| crystal | system | functional | remark | average number of cation neighbors of F | average bond length d_avg at the F site [Å] | average Bader effective charge of F [e] | mean number of cations bound to NH2 | mean bond length of NH2 [Å] | mean Bader charge of NH2 [e] |
|---|---|---|---|---|---|---|---|---|---|
| freestanding (001)-oriented Hf0.5Zr0.5O2 thin film 6 cation layers thick, cut from the ferroelectric orthorhombic Pca2_1 phase | polar axis c, Hf and Zr in alternate planes, 1×2 cell, with 2 × (OH⁻ added on the positive face and H⁺ added on the negative face), doped with 1 N for O and 1 F for O per 53 Å² cell, dopants in the outermost cation layer at the polarization's positive face | r2SCAN+rVV10 | not checked against measurements; includes a lasting rearrangement of the host | 2 | 2.200 | -0.78 | 2 | 2.28 | -0.61 |